DFT results

We ran PBEsol on rocksalt InAs (-4.5% uniaxial strain along [110], other dimensions held) and found that its lowest optical phonon at the zone centre (negative if imaginary) is 111.3 cm⁻¹.
When orthorhombic AgGaSSe (space group I2₁2₁2₁, #24) is calculated with r2SCAN, the lowest optical phonon at the zone centre (negative if imaginary) is 14.67 cm⁻¹.
We ran HSE06+D3 on triclinic NaAlP₂Se₃S₃ (space group P1, #1) and found that its lowest optical phonon at the zone centre (negative if imaginary) is 69.67 cm⁻¹.
When hexagonal Ca₃BSbO₃ (space group P6₃/mmc, #194) is calculated with PET-OMat-S (machine-learned potential), the lowest optical phonon at the zone centre (negative if imaginary) is 50.90 cm⁻¹.
We ran HSE06 on rhombohedral Ba₂LaRuO₆ (space group R3̄, #148) (+2% uniaxial strain along [11-20], other dimensions held) (remark: not the ground state) and found that its lowest optical phonon at the zone centre (negative if imaginary) is 38.83 cm⁻¹.
We ran r2SCAN on YGaCO (space group R-3m) (on the lattice of YAlCO) and found that its lowest optical phonon at the zone centre (negative if imaginary) is 92.26 cm⁻¹.
We ran r2SCAN on ε-FeSi-type NiSi and found that its lowest optical phonon at the zone centre (negative if imaginary) is 122.0 cm⁻¹.
We ran r2SCAN on orthorhombic ordered Hg₀.₅Mg₀.₅Se (space group Pmc2₁, #26) (+3.6% biaxial strain in the (001) plane) and found that its lowest optical phonon at the zone centre (negative if imaginary) is 21.98 cm⁻¹.
When trigonal Pb₂TiS₃Se₃ (space group P3m1, #156) (on the lattice of Sn2TiS3Se3) is calculated with rVV10, the lowest optical phonon at the zone centre (negative if imaginary) is 12.27 cm⁻¹.
When trigonal Sc₃Sb₂Te (space group P3̄m1, #164) is calculated with HSE06, the lowest optical phonon at the zone centre (negative if imaginary) is 91.89 cm⁻¹.
When B2 TiRu (space group Pm-3m) (-1.5% uniaxial strain along [111]) is calculated with SevenNet-l3i5 (machine-learned potential), the lowest optical phonon at the zone centre (negative if imaginary) is 146.8 cm⁻¹.
We ran HSE06+D3(BJ) on tetragonal Ti₃Te₂ (space group I4/mmm, #139) and found that its lowest optical phonon at the zone centre (negative if imaginary) is 77.35 cm⁻¹.
We ran PBEsol on monoclinic LaScAu₂O₆ (space group P2/m, #10) and found that its lowest optical phonon at the zone centre (negative if imaginary) is -56.12 cm⁻¹.
When trigonal CaVZnF₆ (space group P312, #149) (+3.6% biaxial strain in the (0001) plane) is calculated with PBEsol, the lowest optical phonon at the zone centre (negative if imaginary) is 104.6 cm⁻¹.
When tetragonal MgAl₂S₄ (space group P4̄2m, #111) is calculated with PBEsol+D3(BJ), the lowest optical phonon at the zone centre (negative if imaginary) is 120.8 cm⁻¹.
When tetragonal Hf₄IrAu (space group P4/mmm, #123) is calculated with PET-OMat-S (machine-learned potential), the lowest optical phonon at the zone centre (negative if imaginary) is 61.22 cm⁻¹.
We ran PBEsol on rhombohedral Lu₃Se₂SF₃ (space group R32, #155) and found that its lowest optical phonon at the zone centre (negative if imaginary) is 84.12 cm⁻¹, its mean electronic relative permittivity is 6.593, its long-wavelength refractive index (mean over directions) is 2.568 and its birefringence (extraordinary less ordinary index) is 0.017.
We ran HSE06 on tetragonal YZnSn₂ (space group P4/nmm, #129) (+1% biaxial strain in the (001) plane) and found that its lowest optical phonon at the zone centre (negative if imaginary) is 58.53 cm⁻¹.
When orthorhombic WMoRu₃Ir₃ (space group Amm2, #38) is calculated with PBEsol, the lowest optical phonon at the zone centre (negative if imaginary) is 116.8 cm⁻¹, the electron-phonon coupling constant λ is 0.260 and the electrons' mean free path at 300 K is 12.20 nm.
We ran PBEsol on orthorhombic ordered Ti₀.₅Hf₀.₅Ga₀.₅Al₀.₅ (space group Pmmm, #47) (on the lattice of TiNbGaAl) and found that its lowest optical phonon at the zone centre (negative if imaginary) is 159.4 cm⁻¹.
We ran SevenNet-l3i5 (machine-learned potential) on trigonal InSnSb (space group P3m1, #156) and found that its lowest optical phonon at the zone centre (negative if imaginary) is 61.32 cm⁻¹.
When Cs2TeI4 (space group I4/mmm) is calculated with HISS, the lowest optical phonon at the zone centre (negative if imaginary) is 17.89 cm⁻¹.
We ran r2SCAN on tetragonal MnPbAl₂ (space group I4/mmm, #139) (remark: doubtful) and found that its lowest optical phonon at the zone centre (negative if imaginary) is 43.19 cm⁻¹.
We ran PBEsol on Mg2Zn4S3Se3 (space group P2/m) and found that its lowest optical phonon at the zone centre (negative if imaginary) is -125.0 cm⁻¹.